We ran r2SCAN meta-GGA on hexagonal AlNiDy (P-62m, hexagonal) (remark: 4f moments left out) and found that its net magnetic moment μ is 0.00 μB/atom. Measurements on it find a saturation moment per atom of 2 μB (Fe2P type, polycrystal, 4 K, vibrating sample magnetometer).
When monoclinic RhGeS (P21/c, monoclinic) is calculated with r2SCAN meta-GGA, the net magnetic moment μ is 0.00 μB/atom.
We ran r2SCAN meta-GGA on tetragonal In2AgSm (P4/mbm, tetragonal) (remark: 4f moments left out) and found that its net magnetic moment μ is 0.00 μB/atom.
When Heusler InNi2Sc is calculated with DFT (PBEsol), the net magnetic moment μ is 0.00 μB/atom.
When rhombohedral SnRh3Ba2 (R-3m, rhombohedral) is calculated with r²SCAN+rVV10, the net magnetic moment μ is 0.00 μB/atom.
We ran r2SCAN meta-GGA on pyrochlore Ti2Tb2O7 (remark: 4f moments left out) and found that its net magnetic moment μ is 0.00 μB/atom.
When cubic SnSc3B (Pm-3m, cubic) is calculated with r2SCAN meta-GGA, the net magnetic moment μ is 0.00 μB/atom.
We ran r²SCAN+rVV10 on orthorhombic Ce2Cs2Se5 (Cmce, orthorhombic) and found that its net magnetic moment μ is 0.00 μB/atom.
We ran r²SCAN+rVV10 on trigonal Ni2CaLiP2 (P-3m1, trigonal) and found that its net magnetic moment μ is 0.00 μB/atom.
We ran r2SCAN meta-GGA on CaPdIn (P-62m) and found that its net magnetic moment μ is 0.00 μB/atom.
We ran DFT (PBEsol) on monoclinic Sc5O7 (C2/m, monoclinic) and found that its net magnetic moment μ is 0.00 μB/atom.
We ran r2SCAN meta-GGA on orthorhombic Na2SiSe3 (Cmc21, orthorhombic) and found that its net magnetic moment μ is 0.00 μB/atom.